First-principles data

At the SevenNet-0 (machine-learned potential) level, a neutral missing P atom (VP) (site 5 of 5) in In₆P₅As (Pm) (24-atom cell, from the pure elements) shows an E_f of 1.77 eV.

According to DFT (PBEsol), a neutral missing As atom (VAs) (site 3 of 3) in Al₅GaPAs₅ (R3) (24-atom cell, from the pure elements) has an E_f of 3.84 eV.

According to DFT (r2SCAN), a neutral Al-on-Nb antisite (AlNb) in Heusler AlCo₂Nb (Fm3̄m) (32-atom cell, from the pure elements) has an E_f of 0.31 eV.

At the hybrid DFT (HSE06) level, a neutral Al-on-As antisite (site 1 of 3) in Ga2Al4As3Sb3 (Pm) (24-atom cell, from the pure elements) (remark: doubtful: it includes the strain energy of another functional's geometry) shows an E_f of 2.74 eV.

At the DFT (r2SCAN) level, a neutral Zr-on-Hf antisite in HfZr2N3 (P-6m2) (48-atom cell, from the pure elements) shows an E_f of -0.06 eV.

At the MS-B86bl level, a neutral missing Ba atom (VBa) (site 2 of 2) in SnTi₂Ba₃O₉ (P3̄m1) (30-atom cell, from the pure elements) (remark: doubtful: it includes the strain energy of another functional's geometry) shows an E_f of 8.58 eV.

At the DFT (r2SCAN) level, a neutral Br vacancy in KNaTeBr6 (P312) (27-atom cell, from the pure elements) shows an E_f of 1.64 eV.

According to DFT-LDA, a neutral missing O atom (VO) (site 1 of 3) in Bi₃ScO₆ (P2₁/c) (40-atom cell, from the pure elements) (remark: doubtful: it includes the strain energy of another functional's geometry) has an E_f of 3.67 eV.

At the DFT-LDA level, a neutral In-on-Sc antisite (site 4 of 4) in YSc4InN6 (P3m1) (36-atom cell, from the pure elements) (remark: doubtful: it includes the strain energy of another functional's geometry) shows an E_f of 4.74 eV.

According to WC, a neutral Bi-on-Ti antisite (site 2 of 2) in Ti4GeC2Bi (P-6m2) (32-atom cell, from the pure elements) (remark: doubtful: it includes the strain energy of another functional's geometry) has an E_f of 5.48 eV.

At the DFT (r2SCAN) level, a neutral missing Ge atom (Va_Ge) (next to 3 Ge, 2 Si, 2 Ti and 3 V) in VTi₃Ge₄Si₄ (C2) (36-atom cell, from the pure elements) shows an E_f of 1.53 eV.

At the r2SCAN+D3(BJ) level, a neutral missing S atom (VS) (next to 3 Sn) in Sn₃TaS₄Se₄ (P2/m) (24-atom cell, from the pure elements) shows an E_f of 2.20 eV.

At the hybrid DFT (HSE06) level, a neutral O vacancy (site 3 of 3) in BaV2O6 (C2/m) (27-atom cell, from the pure elements) (remark: doubtful: it includes the strain energy of another functional's geometry) shows an E_f of 4.10 eV.

According to DFT (PBEsol), a neutral missing Se atom (VSe) (site 1 of 5) in Zn₈SSe₇ (P1) (32-atom cell, from the pure elements) has an E_f of 3.46 eV.

According to DFT (PBEsol), a neutral Mn vacancy in Nb2Mn3Ir (P63/mmc) (36-atom cell, from the pure elements) (remark: doubtful: the cells may be in different spin or electronic states, so their differences needn't come from the stated change) has an E_f of 2.64 eV.

At the SCAN+rVV10 level, a neutral Li-on-As antisite (LiAs) in BaLi₂As₂ (I4/mmm) (45-atom cell, from the pure elements) (remark: doubtful: it includes the strain energy of another functional's geometry) shows an E_f of 2.07 eV.